Calculated properties

| crystal | space group | functional | remark | result |
|---|---|---|---|---|
| orthorhombic CaPd3P | Aea2 | r2SCAN meta-GGA | - | volume per atom 17.8 A^3/atom |
| WCo7 | Fm-3m | r2SCAN with spin–orbit coupling | - | local orbital moment on W for spin quantisation along the a axis 0.020 μ_B |
| Y4RuIn | F-43m | r2SCAN meta-GGA | - | yttrium 4d occupation number per atom 2.0; band center ε_4d − EF of occupied Y states -1.42 eV; ruthenium 4d occupation number per atom 7.6; band center ε_4d − EF of occupied Ru states -1.87 eV; indium 5s occupation number per atom 1.1; band center ε_5s − EF of occupied In states -5.65 eV |
| D022 zirconium trialuminide | - | r2SCAN meta-GGA | - | ħω_p 4.76 eV; Fermi-surface rms average of vF 6.95 ×10⁵ m/s; product of resistivity and mean free path 15.7 ×10⁻¹⁶ Ω m²; smallest intraband plasma frequency 4.51 eV; maximum plasma frequency 4.88 eV; ρ × λ (best axis) 15.4 ×10⁻¹⁶ Ω m² |
| chkalovite Na2BeSi2O6 | - | r2SCAN meta-GGA | - | mh* along b 13 m0; a-axis hole effective mass 15 m0 |
| Ca3Pd2Ag | P4/mmm | r2SCAN meta-GGA | - | palladium 4d occupation number per atom 9.7; band center ε_4d − EF of occupied Pd states -2.78 eV; silver 4d occupation number per atom 9.9; band center ε_4d − EF of occupied Ag states -5.07 eV |
| orthorhombic Y2Co3 | Immm | r2SCAN meta-GGA | metallic, and in good metals electrons carry most of the heat | Pugh's ratio B/G 2.56; longitudinal sound velocity 4.67 km s⁻¹; transverse speed of sound 2.37 km s⁻¹; vm 2.65 km s⁻¹; Debye temperature (ΘD) 302 K; minimum lattice thermal conductivity 0.76 W/(m·K) |
| triclinic AsTeS2 | P1 | r2SCAN+rVV10 shifted to the HSE06 gap | - | calculated E_onset − Eg 0.08 eV; direct absorption edge (α = 10 μm⁻¹) 1.83 eV; photovoltaic efficiency limit of a 0.5 μm film from direct optical transitions 28.7 % |